* Gd₂CoIr₅Pt₄ [Immm, No. 71]: MACE-MPA-0 (machine-learned potential) aggregate shear-wave velocity V_S 2.146 km/s, Debye temperature derived from elastic moduli 275.7 K
* CdHg2ZnTe2S2 [Cm]: PBEsol aggregate shear-wave velocity V_S 1.588 km/s, Debye temperature derived from elastic moduli 175.5 K